Computed values

At the DFT-r2SCAN level, LiNd2Si2 (space group P4/mbm) (remark: 4f moments left out) shows a logarithmic volume derivative of the magnetic moment of 0.19 and a bulk modulus of 62.9 GPa.

According to DFT-r2SCAN, K$_4$Ac$_3$BiO$_8$ (space group R-3m) has an average Bader volume per K atom of 20.3 Å3, an average Bader volume per Bi atom of 20.3 Å3, an average Bader volume per Ac atom of 22.5 Å3 and an average Bader volume per O atom of 17.7 Å3.

At the DFT-r2SCAN level, Nb$_4$GeB (space group P4/mcc) shows a modulus of rigidity of 126 GPa, an E of 314 GPa, a Poisson ratio (ν) of 0.25, a mass per unit volume of 8.20 g/cc, a bulk modulus of 206 GPa and a universal elastic anisotropy index of 0.12.

According to DFT-HSE06, Rb$_2$FeI$_4$ (space group P2$_1$) has a calculated band gap of 3.30 eV.

According to r2SCAN+rVV10, La$_8$Sb$_3$P$_3$ (space group C2) has a cell volume per atom of 29.2 A^3/atom.

According to DFT-HSE06, Cs5FeO4 (space group P21/c) has a calculated smallest direct band-gap energy E$_g$,dir of 3.00 eV.

At the r2SCAN+rVV10 shifted to the HSE06 gap level, CsTlTcCl$_6$ (space group P-31c) shows an optical absorption edge at 1 μm⁻¹ (direct transitions only) of 3.03 eV, a calculated offset of the absorption onset above the band gap of 0.06 eV, an optical absorption edge at 10 μm⁻¹ (direct transitions only) of 3.10 eV, an optical absorption coefficient for vertical transitions at a wavelength of 589 nm of 0.00 per μm and a photovoltaic efficiency limit of a 0.5 μm film from direct optical transitions of 3.6 %.

At the r2SCAN+U level, Sn$_3$MoF$_9$ (space group Cc) shows a conduction-band effective mass of 1.50 m_0.

At the DFT-r2SCAN level, Ba$_3$Rh$_3$Sn (space group Cmcm) shows a calculated fundamental gap including spin–orbit effects of 0.00 eV.

At the DFT-r2SCAN level, Nb6VW (space group Amm2) shows a maximum sphere-projected spin moment of 1.61 μ_B.

According to DFT-r2SCAN, Sr$_3$Au$_2$Sn (space group P4/mmm) has a Sr–Au nearest-neighbor distance of 3.31 angstrom and a Sr–Sn nearest-neighbor distance of 3.47 angstrom.

At the r2SCAN+U level, Sr$_2$CoO$_4$ (space group C2/m) shows a density of states at the Fermi energy of 0.047 per eV per atom.

At the DFT-r2SCAN level, Heusler Ru2MnGa (space group Fm-3m) shows an imaginary part of the interband dielectric function at 3 eV of 23 and an imaginary part of the interband dielectric function at 5 eV of 8.1.

At the DFT-r2SCAN level, Ba2Pt6SiSb (space group C2/m) shows an absorption cross section per unit volume of a small sphere in water from 400 to 700 nm of 18 μm²/μm³ and an absorption cross section per unit volume of a small sphere in water from 700 to 1350 nm of 5.8 μm²/μm³.

At the DFT-r2SCAN level, Ho4Ni11In20 (space group C2/m) shows an occupation n_5p per In atom of 2.2 and an occupied In 5p band center relative to the Fermi level of -3.41 eV.

At the DFT-r2SCAN level, La$_2$FeGe$_4$ (space group Amm2) shows a modulus of rigidity of 44.0 GPa, an E of 110 GPa, a Poisson ratio (ν) of 0.25, a mass per unit volume of 6.62 g/cc, a bulk modulus of 74.3 GPa and a universal elastic anisotropy index of 0.43.